Simulation summary

At the mBEEF level, a (101) film of TaIr (about 11 Å thick ({210} on the underlying cubic axes)) shows a mean density of states in a window of roughly ±0.2 eV centred on EF of 0.874 states/eV per atom.
According to LDA, the (100) surface of HfCuGe2 [P4/nmm] (9.4 Å film) has a mean density of states in a window of roughly ±0.2 eV centred on EF of 0.531 states/eV per atom.
At the r²SCAN level, the (110) surface of TaWSi4 [P4/mmm] (11.4 Å film) shows a mean density of states in a window of roughly ±0.2 eV centred on EF of 0.502 states/eV per atom.
According to WC, a (110) film of CaPdBi (about 7 Å thick, with La for the outermost Ca) has a mean density of states in a window of roughly ±0.2 eV centred on EF of 0.680 states/eV per atom.
According to GGA-PBEsol, C2ScSe2Y3 [P3m1, #156] has a mean density of states in a window of roughly ±0.2 eV centred on EF of 0.079 states/eV per atom, a Hill-averaged shear modulus GH of 72.82 GPa, a VRH Young's modulus of 178.6 GPa, a single-crystal elastic constant C11 of 196.1 GPa, a single-crystal elastic constant C12 of 64.72 GPa and a single-crystal elastic constant C13 of 59.22 GPa.
At the r²SCAN level, Bi3La(100) surface [I4/mmm, #139] (film thickness 11.8 Å) shows a mean density of states in a window of roughly ±0.2 eV centred on EF of 0.520 states/eV per atom.
According to r2SCAN+SOC, WGe2 [I4/mmm] has a mean density of states in a window of roughly ±0.2 eV centred on EF of 0.218 states/eV per atom and an avg. Fermi velocity vF of 4.546 10⁵ m/s.
At the v2-sregTM level, Y2Pt2In3 [C2/m] shows a mean density of states in a window of roughly ±0.2 eV centred on EF of 0.702 states/eV per atom.
At the HSE12s level, the (100) surface of Co2Pt2Ni3 [C2/m] (8.0 Å film) shows a mean density of states in a window of roughly ±0.2 eV centred on EF of 0.269 states/eV per atom, an electron spin polarization in an energy window around EF of -28.94 % and a largest single-site spin moment (m_max) of 2.579 μB.
According to SOGGA, Ag8Pt(001) surface [I4/mmm, #139] (film thickness 8.0 Å) (remark: doubtful) has a mean density of states in a window of roughly ±0.2 eV centred on EF of 0.333 states/eV per atom.
At the r²SCAN level, the (100) surface of Sr2MgRhO6 [I4/m] (11.0 Å film) (remark: not the ground state) shows a mean density of states in a window of roughly ±0.2 eV centred on EF of 0.259 states/eV per atom, an electron spin polarization in an energy window around EF of -99.65 % and a largest single-site spin moment (m_max) of 1.126 μB.
At the r²SCAN level, AlCoLa(010) surface [P21/c, #14] (film thickness 8.8 Å) shows a mean density of states in a window of roughly ±0.2 eV centred on EF of 0.653 states/eV per atom.
At the AM05 level, Co2La2Mg [Immm, #71] shows a mean density of states in a window of roughly ±0.2 eV centred on EF of 0.786 states/eV per atom.
According to r²SCAN, the (10-10) surface of ScPdP [P-62m] (5.7 Å film) has a mean density of states in a window of roughly ±0.2 eV centred on EF of 0.466 states/eV per atom.
At the GGA-PBEsol level, Au4BiPd4(110) surface [I4/mmm, #139] (film thickness 12.3 Å) shows a mean density of states in a window of roughly ±0.2 eV centred on EF of 0.377 states/eV per atom.
According to GGA-PBEsol, Al2PdZr2 [P4/mbm, #127] has a mean density of states in a window of roughly ±0.2 eV centred on EF of 0.461 states/eV per atom.
According to LDA, Ti3Sb [Pm-3m] has a mean density of states in a window of roughly ±0.2 eV centred on EF of 1.502 states/eV per atom and an avg. Fermi velocity vF of 2.336 10⁵ m/s.
At the WC level, Heusler ErInPd2 shows a mean density of states in a window of roughly ±0.2 eV centred on EF of 4.614 states/eV per atom, an avg. Fermi velocity vF of 0.877 10⁵ m/s, an electron spin polarization in an energy window around EF of -88.61 % and a largest single-site spin moment (m_max) of 2.544 μB.
At the GGA-PBEsol level, CuFe2S3(010) surface [Pnma, #62] (film thickness 9.6 Å) (remark: doubtful: this method may have relaxed the cell to another structure than the given one) shows a mean density of states in a window of roughly ±0.2 eV centred on EF of 0.768 states/eV per atom.
At the GGA-PBEsol level, a (001) film of Ni4Al (about 7 Å thick, with In for the outermost Al) shows a mean density of states in a window of roughly ±0.2 eV centred on EF of 1.340 states/eV per atom, an electron spin polarization in an energy window around EF of -44.27 % and a largest single-site spin moment (m_max) of 0.329 μB.
At the HSE level, NTiV [P4/nmm, #129] shows a mean density of states in a window of roughly ±0.2 eV centred on EF of 0.292 states/eV per atom.
At the AM05 level, B2Co2Mg(100) surface [I4/mmm, #139] (film thickness 5.1 Å) shows a mean density of states in a window of roughly ±0.2 eV centred on EF of 0.499 states/eV per atom.
At the GGA-PBEsol level, CGeSi2(010) surface [C2/m, #12] (film thickness 3.5 Å) shows a mean density of states in a window of roughly ±0.2 eV centred on EF of 0.066 states/eV per atom.
According to r2SCAN+SOC, Rh2TaZn(100) surface [I4/mmm, #139] (film thickness 6.1 Å) has a mean density of states in a window of roughly ±0.2 eV centred on EF of 0.966 states/eV per atom.